Calculations on MoWAl4 in Cmmm with LDA yield a density of electronic states g(E) within roughly 0.2 eV on either side of the Fermi level of 0.864 states/eV per atom.

With HISS+SOC, we obtain for hafnium tungsten nitride (HfW$_2$N$_2$) in #71 a density of electronic states g(E) within roughly 0.2 eV on either side of the Fermi level of 0.233 states/eV per atom.

With MGGAC, we obtain for FeB-type SiTi in #62 (biaxial ε$_∥$ = +1%, (001) plane) a density of electronic states g(E) within roughly 0.2 eV on either side of the Fermi level of 0.264 states/eV per atom.

Calculations on intermetallic SrPt$_2$Zn$_3$ in #191 with LDA yield a density of electronic states g(E) within roughly 0.2 eV on either side of the Fermi level of 0.350 states/eV per atom.